Calculations on ordered BeZn0.25Cd0.75S0.5Te1.5 (space group Fmm2) with DFT-HSE06 yield a calculated E_g of 2.06 eV.
Calculations on Nb5Fe (space group C2/m) with DFT-HSE06 yield a calculated E_g of 0.00 eV.
Calculations on the (010) surface of CuAlSeTe (space group Cc) (16.3 Å film) with HISS yield a calculated E_g of 2.46 eV.
With DFT-r2SCAN, we obtain for the CoPdNi2 (11-20) surface (space group P-6m2) (5.1 Å thick layer) a calculated E_g of 0.00 eV.